Calculated properties

vacuum-separated Hf0.5Zr0.5O2 (011) slab containing 12 cation planes and constructed from the non-centrosymmetric orthorhombic structure (space group Pca2_1), polar axis c, Hf and Zr in alternate planes, bare; r2SCAN+rVV10 (remark: not checked against measurements; it may have no barrier to the lower form; only metastable); effective coordination number in cation layer 7 (counted from the polarization's positive face): 6.5; effective coordination number in cation layer 8 (counted from the polarization's positive face): 6.5; effective coordination number in cation layer 9 (counted from the polarization's positive face): 6.4; effective coordination number in cation layer 10 (counted from the polarization's positive face): 6.6; effective coordination number in cation layer 11 (counted from the polarization's positive face): 6.3; effective coordination number in cation layer 12 (counted from the polarization's positive face): 5.2
a free-standing (011) film of 8 cation layers cut from polar orthorhombic (Pca21) HfO2, polar axis c, bare; r2SCAN+rVV10 (remark: not checked against measurements; it may have no barrier to the lower form; only metastable); effective coordination number in cation layer 7 (counted from the polarization's positive face): 6.2; effective coordination number in cation layer 8 (counted from the polarization's positive face): 5.2